KLi2LuSb2(11-20) (P-3m1, no. 164), film 6.9 angstroms in thickness
functional: DFT-r2SCAN
CBM depth below vacuum: 2.5 eV